{"compound": "monoclinic Ca8Mg2Ir", "space_group": "C2/m", "method": "r²SCAN", "absorption of a small sphere in water (400 to 700 nm) [μm²/μm³]": 49, "absorption of a small sphere in water (700 to 1350 nm) [μm²/μm³]": 6.6}